DFT results

Bi1 Sb1 Te3 in P2/m, substitutional F on the Te site (FTe), ordered alloy, 1e, local environment 2Sb+4Bi, average bond 3.23 Å by HSE -> nearest-neighbour F–Bi distance, charge state +1 2.43 Å, distance of the F atom from the lattice site, charge +1 1.10 Å, nearest-neighbour F–Bi distance, charge state -1 2.50 Å, distance of the F atom from the lattice site, charge -1 1.30 Å